First-principles data

At the HSE06 hybrid DFT level, Cr replacing Ti (Cr<sub>Ti</sub>) in tetragonal strontium titanium trioxide [I4/mcm] (charge -1, spin 3/2, about C1 symmetry, nucleus: Cr with 6 O at 1.97 to 1.99 Å, part of the defect and with the most spin) (remark: transition-metal guests' couplings missed their lab check; some of the distortion may be the host's own; its structure isn't quite that of the measured centre; the orbital term is left out, and may be large) shows a smallest-magnitude principal value of the ⁵³Cr hyperfine tensor of 30.4 MHz, a second-strongest principal component of the chromium-53 hyperfine interaction of 30.5 MHz, a ⁵³Cr principal hyperfine coupling constant (largest in magnitude) of 30.5 MHz and a core spin-polarisation contribution to the ⁵³Cr Fermi contact term of 53.5 MHz.